With r²SCAN-L, we obtain for Ni substituting for Cr in CrRh3 in P63/mmc (16.7% Ni) a density of states within about 0.4 eV of the Fermi level of 1.163 states/eV per atom, a spin polarisation near the Fermi level of 22.55 %, a net spin moment of the cell of 4.309 μB and a largest spin moment on one atom of 1.794 μB.
Calculations on A15 W with HSE06 yield a density of states within about 0.4 eV of the Fermi level of 0.290 states/eV per atom.
Calculations on palladium substituting for nickel (site 1 of 2) in hexagonal CrNi6Rh in P-6m2 (substitution level 1/18) with PBEsol yield a lattice constant a of 5.010 Å, a lattice constant c of 4.098 Å, a mean distance from the doped site to its 12 nearest neighbours of 2.552 Å and a change in volume per atom of 1.863 %.
With HSE06, we obtain for the (101) tetragonal Ga2O6Sr3 surface in I4/mmm (7.6-Å-thick slab) a surface energy of 0.82 J/m2.
With HSEsol, we obtain for the (010) orthorhombic Sc6SnZn5 surface in Cmmm (21.3-Å-thick slab) a calculated band gap of 0.00 eV.
With HSE03, we obtain for scandium substituting for titanium in orthorhombic TaTiW4 in Cmmm (substitution level 1/6) a density of states within about 0.4 eV of the Fermi level of 0.649 states/eV per atom.
With HSE06, we obtain for a neutral indium-on-arsenic antisite (site 4 of 5) in monoclinic As5In6Sb in C2 (simulation box of 36 atoms) (remark: doubtful: the moment doesn't fit the electron count, so bands are partly filled on this k-mesh) a calculated gap between filled and empty levels of 0.000 eV, a net spin moment of the cell of 1 μB and a largest spin moment on one atom of 0.154 μB.
With PBEsol, we obtain for platinum substituting for nickel in orthorhombic CaGa4Ni in Pmma (substitution level 1/4) a density of states within about 0.4 eV of the Fermi level of 0.315 states/eV per atom.